hexagonal La2O3 (P-3m1), Hf on La's site next to Hf on La's site, charge -1, spin 1/2, about C1 symmetry, nucleus: La with 7 O at 2.37 to 3.10 Å, with the most spin by HSE (remark: this charge is never the stable one; the cell is far too small for this state; the isotropic part lacks core polarization) -> isotropic ¹³⁹La hyperfine coupling a 54.2 MHz, axial ¹³⁹La hyperfine coupling b (A∥ = a + 2b) 7.75 MHz
monoclinic HfO2 (P21/c), La on Hf's site next to interstitial Cu, charge +1, spin 1/2, about C1 symmetry, nucleus: La with 7 O at 2.23 to 2.46 Å, part of the defect, 3.07 Å from the atom with the most spin by DD-PBE0 on HSE06 geometries (remark: hardly checked against measurements for such a metal; the isotropic part lacks core polarization) -> isotropic ¹³⁹La hyperfine coupling a -4.55 MHz, axial ¹³⁹La hyperfine coupling b (A∥ = a + 2b) 0.55 MHz
ordered Hf0.5Zr0.5O2 (Pc, no. 7), La_Hf-Al_Hf associate, polar orthorhombic phase, Hf and Zr in alternate (001) planes, charge -1, spin 1/2, about C1 symmetry, nucleus: La with 8 O at 2.21 to 2.95 Å, part of the defect, 2.6 Å from the atom with the most spin by r2SCAN on HSE06 geometries (remark: this charge is never the stable one; the isotropic part lacks core polarization) -> isotropic ¹³⁹La hyperfine coupling a 44.2 MHz, axial ¹³⁹La hyperfine coupling b (A∥ = a + 2b) 17.6 MHz